First-principles data

Formula	Space group	Theory	Calculated VBM–CBM gap [eV]
monoclinic ordered Ag₈Si₀.₅Ge₀.₅	C2/m	AM05	0.0